* Pu4SeS3 in Pm-3m, +0.8% biaxial strain in the (001) plane: HSE06 D(E) averaged from about 0.2 eV below to about 0.2 eV above E_F 0.347 states/eV per atom, spin polarization near the Fermi level 40.33 %, largest local spin magnetic moment μ_spin 5.125 μ_B
* NbW3S7Se in P3m1: GFN1-xTB (tight binding) atomic volume 17.1 Å^3/atom
* orthorhombic LaO2ScSe in Cmcm, +3.6% uniaxial strain along [100], other dimensions held: HSEsol computed band gap 2.90 eV
* tetragonal Ba4Cl10Sn in I4/m: PET-MAD-S 1.6 (machine-learned potential) formation energy per atom -2.60 eV atom⁻¹
* monoclinic Cr2Pd3Pt5 in Pm, no spin: HSE12s atomic volume 14.7 Å^3/atom
* orthorhombic Co3MoNiSi7 in Pmm2: MS2 (remark: doubtful: it includes the strain energy of another functional's geometry) formation energy per atom -0.23 eV atom⁻¹
* hexagonal AlHfSc in P63/mmc: r2SCAN elastic modulus C33 168.4 GPa, elastic modulus C44 55.88 GPa, Poisson's ratio (Hill) 0.298, polycrystalline longitudinal sound velocity 4.728 km/s, transverse sound velocity v_t of the polycrystalline aggregate 2.535 km/s, Debye temperature from elastic constants 308.8 K
* cubic AlNb15 in Pm-3m: r2SCAN D(E) averaged from about 0.4 eV below to about 0.4 eV above E_F 1.122 states/eV per atom
* SbGaO3 in P4mm: rev-vdW-DF2 lowest Γ-point phonon frequency excluding acoustic modes (imaginary reported as negative) -122.3 cm^-1
* tetragonal Ag4Te4Ti in I-42m: PET-OMat-S (machine-learned potential) elastic modulus C44 13.11 GPa, Poisson's ratio (Hill) 0.335, polycrystalline longitudinal sound velocity 2.904 km/s, transverse sound velocity v_t of the polycrystalline aggregate 1.446 km/s, Debye temperature from elastic constants 155.4 K
* rhombohedral Co3CuNb2 in R-3m, -1% biaxial strain in the (10-10) plane: SevenNet-0 (machine-learned potential) strain energy per atom 2.268 meV/atom, average in-plane stress (σ_xx + σ_yy)/2 (tensile > 0) -2.820 GPa
* famatinite-type AsCu3Se4, +5.4% shear strain between [100] and [001]: mBEEF D(E) averaged from about 0.2 eV below to about 0.2 eV above E_F 0.249 states/eV per atom
* orthorhombic BCu2GaSe4 in Ama2: r2SCAN atomic volume 19.4 Å^3/atom
* rhombohedral Ba4O12Ru3Ti in R-3m: MACE-MPA-0 (machine-learned potential) formation energy per atom -2.25 eV atom⁻¹
* triclinic C10H12P2O4 in P-1, at 2 GPa: HSE06+D3 computed band gap 4.57 eV
* Mg2BeCd2HgS6 in Pm: r2SCAN crystallographic density D_x 4.160 g/cm3, mean nearest-neighbour (NN) spacing 2.357 Å, lattice constant a 6.911 Å, lattice constant b 3.970 Å, c lattice constant 9.825 Å, lattice angle β of the conventional cell 90.44 degrees
* RhCuF6 in C2/m, C2/m order with 100% unlike pairs: OFR2 total magnetic moment per atom 0.25 μB per atom
* hexagonal BaPd2Si in P63/mmc: r2SCAN D(E) averaged from about 0.2 eV below to about 0.2 eV above E_F 0.580 states/eV per atom
* V5MoC4 in P4/m: BLYP (remark: doubtful: it includes the strain energy of another functional's geometry) formation energy per atom -0.27 eV atom⁻¹
* orthorhombic BiIrO8Tl2 in Cmmm: LAK (remark: doubtful: it includes the strain energy of another functional's geometry) formation energy per atom -0.87 eV atom⁻¹
* rhombohedral Mn7S2Te5 in R3m: r2SCAN atomic volume 29.3 Å^3/atom
* MoWB4 in R3m: RPA@r²SCAN energy per atom referenced to the R-3m-ordered phase with 14% unlike pairs -1.411 meV/atom
* A15 V3Ir in Pm-3n, +3% shear strain between [110] and [001]: optB88-vdW (remark: doubtful) D(E) averaged from about 0.2 eV below to about 0.2 eV above E_F 0.761 states/eV per atom
* Nb3B4 in Immm: RPA@r²SCAN formation energy per atom -0.82 eV atom⁻¹
* CuPbF6 in R-3: r2SCAN atomic volume 13.9 Å^3/atom
* MgIn2SnO6 in P-3m1: r²SCAN+D3(BJ) formation energy per atom -1.89 eV atom⁻¹
* rhombohedral Cd3HgSe2Te2 in R3m, -1% biaxial strain in the (10-10) plane: SOGGA strain energy per atom 1.371 meV/atom, average in-plane stress (σ_xx + σ_yy)/2 (tensile > 0) -0.639 GPa
* cubic palladium diselenide, at 4 GPa: AM05 D(E) averaged from about 0.4 eV below to about 0.4 eV above E_F 0.550 states/eV per atom
* orthorhombic Al3In2N4Sb in Imm2: r2SCAN crystallographic density D_x 5.409 g/cm3, mean nearest-neighbour (NN) spacing 2.019 Å, lattice constant a 3.290 Å, lattice constant b 17.71 Å, c lattice constant 5.147 Å, ⟨d⟩ from the N site to its 4 NNs 2.048 Å
* Zr4HfWN6 in C2/m: PBEsol lowest Γ-point phonon frequency excluding acoustic modes (imaginary reported as negative) 85.12 cm^-1
* rhombohedral Co2CuGa4Ir in R-3m: MACE-MPA-0 (machine-learned potential) formation energy per atom -0.23 eV atom⁻¹
* tetragonal LaPb2PtSi in I4mm, -1.2% uniaxial strain along [110]: PBEsol D(E) averaged from about 0.2 eV below to about 0.2 eV above E_F 0.327 states/eV per atom, strain energy per atom 0.817 meV/atom, applied uniaxial stress (σ > 0 for tension) -0.970 GPa